Calculated properties

Formula & Symmetry & System & Method & ω at 50% κ$_{ph}$ accumulation [cm^-1] & ω at 90% κ$_{ph}$ accumulation [cm^-1] \\
\hline
Bi2 Mg1 Te4 & R$\bar{3}$m & at 300 K & r2SCAN+rVV10 & 32 & 76 \\
In2 Se2 Te1 & I4$_{1}$md & at 600 K & r2SCAN+rVV10 & 18 & 99 \\
hexagonal lithium antimonide & P6$_{3}$/mmc & at 300 K & r2SCAN & 55 & 95 \\
Ba2Sr2Fe4O11 & Cmmm & at 300 K & r2SCAN+U & 60 & 294 \\
In3AlSb4 & I-42m & at 600 K & r2SCAN+rVV10 & 27 & 66 \\
Ga1 O24 P6 Sb3 & R3 & at 300 K & r2SCAN & 54 & 180 \\
In2 S3 Se1 Zn1 & P1 & at 600 K & r2SCAN+rVV10 & 37 & 66 \\
La1 Rb1 Se2 & R$\bar{3}$m & at 300 K & r2SCAN+rVV10 & 53 & 107 \\
neodymium disulfide (NdS$_{2}$) & P2$_{1}$/c & at 600 K & r2SCAN & 52 & 136 \\
gadolinium zirconate (Gd$_{2}$Zr$_{2}$O$_{7}$) & C2/m & at 600 K & r2SCAN & 48 & 319 \\
ordered Mg$_{0.4}$Cd$_{0.6}$Se & I$\bar{4}$m2 & at 300 K & r2SCAN+rVV10 & 30 & 80 \\
Au1 O2 Sc1 & R$\bar{3}$m & at 600 K & r2SCAN & 92 & 282 \\